DFT results

Within mBEEF, tetragonal Ca₄SnP(101) [P4/mmm] (16.4 Å slab) is found to have a theoretical energy band gap of 0.00 eV.
Within SevenNet-l3i5+D3(BJ) (machine-learned potential), monoclinic Hg₂Ge₂P₃As [C2] is found to have a formation energy per atom of 0.07 eV per atom.